Computed values

| Formula | System | Functional | Remark | Energy separation from the monolayer MoS<sub>2</sub> VBM up to the (+2/+1) transition level [eV] | Energy separation from the monolayer MoS<sub>2</sub> VBM up to the (+1/0) transition level [eV] |
|---|---|---|---|---|---|
| S on O's site near the interface of amorphous HfO2 on monolayer MoS2 | 6.0 Å into the amorphous HfO2 from interface 1, at a site bonded to 3 Hf | HISS | one site in one model; a metastable level in HSE06; the same calculation in HSE06 missed its lab check | 1.78 | 0.53 |